marcasite CrSb2, (010) surface, thickness t = 3.4 Å
functional: r2SCAN
remark: not the ground state
density of states within about 0.2 eV of the Fermi level: 0.658 states/eV per atom
spin polarisation near the Fermi level: 6.91 %
largest spin moment on one atom: 3.931 μB

Au3AgIn (P3m1), (11-20) surface, 6.9 Å film
functional: r2SCAN
density of states within about 0.2 eV of the Fermi level: 0.381 states/eV per atom